Computed values

rhombohedral InF3 [No. 167], (11-20) slab, film thickness 10.8 Å by r2SCAN+D4 -> ionization potential 10.08 eV
orthorhombic ordered Zr0.5Ti0.5NI [No. 25], 2D form, 2 monolayers by DFT (PBE) (remark: doubtful) -> ionization potential 5.31 eV
monoclinic InS [No. 12], 2D form, 3 monolayers by DFT-LDA -> ionization potential 6.01 eV
B2 CsBr, (110) slab, film thickness 12.0 Å by SCAN -> ionization potential 5.47 eV [observed: CsBr (Pm-3m): ionisation energy 7.29 eV (photoelectric threshold)]